nickel iridium silicide Ni5Ir4Si4 (I4/m) by r2SCAN => Ni 3d partial density of states at the Fermi level per eV per Ni atom 0.68, Ir 5d partial density of states at the Fermi level per eV per Ir atom 0.66, Si 3p partial density of states at the Fermi level per eV per Si atom 0.22
strontium calcium phosphide Sr2Ca3P4 (P2_1/c) by r2SCAN => average Bader volume per Sr atom 19.6 Å^3, average Bader volume per Ca atom 14.4 Å^3, average Bader volume per P atom 35.5 Å^3
strontium copper antimonide SrCu4Sb2 (R-3m) by r2SCAN => cell volume per atom 19.4 Å3/atom
B3 F1 O9 Sr5 (Pnma) by r2SCAN => band-gap shift per unit pressure 92.1 meV/GPa, calculated V(dE_g/dV) -6.45 eV, calculated direct-gap volume deformation potential aV -6.50 eV, bulk modulus B 70.0 GPa
barium yttrium manganese oxide Ba2YMn3O7 (Pmmm) by r2SCAN+U => formation enthalpy -2.69 eV/atom
intermetallic Sr2In3 (Fdd2) by r2SCAN => bulk modulus 35 GPa
F3 O3 Te2 (R-3) by r2SCAN+rVV10 => valence-band separation Ev1 − Ev2 0.03 eV
intermetallic HfTa8Nb2 (C2/m) by r2SCAN => second-order elastic constant C46 -2.9 GPa
Ag3Te2Se (Immm) by r2SCAN => volume-normalised absorption cross-section of a small spherical particle in water over 400–700 nm 44 μm²/μm³, volume-normalised absorption cross-section of a small spherical particle in water over 700–1350 nm 1.4 μm²/μm³
HfFe2P2 (P-3m1) by r2SCAN => ħω_p 2.73 eV, r.m.s. Fermi speed 2.71 ×10⁵ m/s, ρλ 19.0 ×10⁻¹⁶ Ω m², ωp,min 2.72 eV, maximum Drude plasma frequency 2.74 eV, ρ0λ along the best axis 18.9 ×10⁻¹⁶ Ω m²
hafnium iron antimonide Hf5FeSb2 (I4/mcm) by r2SCAN => magnetic moment per atom 0.32 μ_B/atom
intermetallic MgRh4Zn5 (C2/m) by r2SCAN => spectral extent of optical hyperbolicity 0.00 eV, mean imaginary dielectric constant ε₂ due to interband transitions at wavelengths of 800 to 2500 nm 29
calcium zinc bismuth antimonide Ca2ZnBiSb (Pmmn) by r2SCAN+rVV10 => formation energy relative to the convex hull 10 meV atom⁻¹, cohesion energy 3.16 eV/atom, mass density 5.53 g/cm^3, spin-orbit-corrected formation energy per atom -0.853 eV/atom
rubidium cadmium manganese chloride Rb3CdMn2Cl9 (P-3m1) by r2SCAN+U+rVV10 => Mn–Cl nearest-neighbor distance 2.51 Å, Cd–Cl nearest-neighbor distance 2.59 Å, Rb–Cl nearest-neighbor distance 3.58 Å
C13H13OP (Pc) by r2SCAN+rVV10 => average Bader volume per C atom 11.5 Å^3, average Bader volume per H atom 6.6 Å^3, average Bader volume per P atom 5.5 Å^3, average Bader volume per O atom 19.0 Å^3
La5 S2 Se5 (C2/m) by r2SCAN+rVV10 => ε′(633 nm) 6.6, imaginary part of the dielectric function at 633 nm 0.71
Zr2TiPtN (P4/mmm) by r2SCAN => Ti–N nearest-neighbor distance 2.02 Å, Zr–N nearest-neighbor distance 2.22 Å, Zr–Pt nearest-neighbor distance 3.01 Å
potassium indium iodide K3InI4 (Cmmm) by r2SCAN+rVV10 => I 5p-band center vs. VBM (occupied states) -1.67 eV
CsRb2Cl3 (P-3m1) by r2SCAN+rVV10 => Rb quadrupolar coupling constant CQ (absolute value) 2.34 MHz, Rb NQR frequency ν_NQR (highest line) 1.17 MHz
Er1 O8 P2 Tb1 (I-4m2) by r2SCAN => formation enthalpy -3.32 eV/atom
intermetallic SrRu2Sn3 (Cmcm) by r2SCAN => interband contribution to ε2 at 0.5 eV 51, interband contribution to ε2 at 0.75 eV 40, interband contribution to ε2 at 1 eV 25, interband contribution to ε2 at 1.25 eV 18, interband contribution to ε2 at 1.5 eV 16, interband contribution to ε2 at 2 eV 11
plutonium diselenide (PuSe2) (P4/nmm) by r2SCAN => cell volume per atom 23.9 Å3/atom
intermetallic Re3Fe2 (P4_132) by r2SCAN => bulk modulus 288 GPa
B1 In1 Na2 S4 (I-4) by HSE06 => calculated band gap 3.60 eV
Fe3Co4Al (P4/mmm) by r2SCAN with spin–orbit coupling => mL(Co) with spins along the c direction 0.050 μB, μ_orb of Co (spins ∥ a) 0.050 μB
Ba2Sc2O5 (P4/mmm) by r2SCAN with spin–orbit coupling => SOC-induced valence-band spin splitting 0.00 meV, valence-band spin-splitting coefficient α 0.00 eV Å, SOC-induced conduction-band spin splitting 0.00 meV, conduction-band spin-splitting coefficient α 0.00 eV Å
cesium lithium tin oxide CsLiSnO3 (P2_1/m) by r2SCAN => calculated minimum direct band gap 3.30 eV, calculated Eg^SOC 3.14 eV
intermetallic Ba2CuAl (R3m) by r2SCAN+rVV10 => cell volume per atom 38.4 Å3/atom
monoclinic fergusonite lutetium niobate by r2SCAN => me* (DOS) 4.1 m_0, conduction-band effective DOS at 300 K 2.1e+20 cm^-3, energy separation between the two lowest conduction bands 0.00 eV, hole effective mass mp* 2.4 m_0, hole DOS effective mass 3.1 m_0, valence-band effective DOS at 300 K 1.4e+20 cm^-3
YIn2 (Imma) by r2SCAN => electron occupation of the 4d subshell per yttrium atom 2.1, EF-referenced center of mass of the occupied Y 4d partial DOS -1.75 eV, electron occupation of the 5s subshell per indium atom 1.0, EF-referenced center of mass of the occupied In 5s partial DOS -6.10 eV, electron occupation of the 5p subshell per indium atom 2.2, EF-referenced center of mass of the occupied In 5p partial DOS -2.87 eV
lithium radium rhenium oxide LiRa2ReO6 (Fm-3m) by HSE06 => calculated minimum direct band gap 3.34 eV, calculated Eg^SOC 3.30 eV, calculated minimum direct band gap with spin-orbit coupling 3.32 eV
Y3Pt3Zn (Cmcm) by r2SCAN => electron occupation of the 4d subshell per yttrium atom 2.0, EF-referenced center of mass of the occupied Y 4d partial DOS -2.75 eV, electron occupation of the 5d subshell per platinum atom 9.1, EF-referenced center of mass of the occupied Pt 5d partial DOS -3.66 eV, electron occupation of the 3d subshell per zinc atom 10, EF-referenced center of mass of the occupied Zn 3d partial DOS -7.53 eV